PBEsol predicts that a (11-20) slab of Ti2AlC MAX phase (6.1 Å thick film) has an E_surf of 2.64 J/m².